| Formula | Symmetry | System | Theory | Remark | Result | experiment |
|---|---|---|---|---|---|---|
| Ga2Al2NP3 | P3m1, trigonal | neutral P_Ga center (next to 1 N), 32-atom supercell, referenced to the pure elements | LDA | doubtful: it includes the strain energy of another functional's geometry | formation enthalpy 1.70 eV | - |
| ScMnRh6 | Pmmm, orthorhombic | neutral Sc_Mn center, calculated in a cell of 32 atoms | r2SCAN | - | mean outward NN displacement Δr around the defect 0.044 Å; maximum atomic displacement in the host lattice 0.062 Å | - |
| (100) K2NaI3 surface | Immm, orthorhombic | 7.2-Å-thick slab | PBEsol+D3(BJ) | - | electron affinity χ 2.23 eV | - |
| rock-salt BaO | Fm-3m, cubic | Si_O center, 1 out of 27 | BEEF-vdW | - | M_tot per cell 1.998 μB; largest atomic spin magnetic moment 0.456 μB | - |
| (10-10) MnAl5 surface | P6322, hexagonal | 4.1-Å-thick slab | r2SCAN | - | DOS within ~0.2 eV of E_F 0.497 states/eV per atom; electron spin polarization in an energy window around E_F -26.17 %; largest atomic spin magnetic moment 3.164 μB | - |
| (11-20) Ti4GaGeN2 surface | P-6m2, hexagonal | 7.5-Å-thick slab | LDA | - | DOS within ~0.2 eV of E_F 0.613 states/eV per atom | - |
| Sc5ZrAu4 | P4/mmm, tetragonal | Zn_Au center (site 2 of 2), 1 out of 16 | r2SCAN | - | DOS within ~0.4 eV of E_F 0.832 states/eV per atom | - |
| (11-20) BaSrPdAl surface | R3m, rhombohedral | 11.0-Å-thick slab | r2SCAN | - | DOS within ~0.2 eV of E_F 0.910 states/eV per atom | - |
| Rb2NaLiTe2 | P-4m2, tetragonal | Sb_Te center, 1 out of 8 | DD-RSH-CAM | doubtful | calculated widest gap in the density of states around E_F 1.477 eV | - |
| VRu2Zn | Fm-3m, cubic | - | r2SCAN | - | lattice parameter a 5.962 Å; D_calc 9.982 g/cm3; average nearest-neighbor distance 2.582 Å; minimum interatomic distance 2.582 Å | - |
| Li2ZnSnSe4 | Pc, monoclinic | Na_Li center (site 1 of 2), 1 out of 8 | HISS | - | calculated widest gap in the density of states around E_F 3.088 eV; calculated HOMO-LUMO gap 3.088 eV | undoped Li2ZnSnSe4 (monoclinic, Pc): band gap 2.0 eV |
| Ba2CdP2 | Cmc21 | (110) surface, 12.9 Å film | HSE06 | - | calculated minimum direct energy gap 1.277 eV | - |